According to LAK, titanium vanadium oxide (TiVO$_4$) in I$\bar{4}$m2 has a theoretical band gap of 0.00 eV.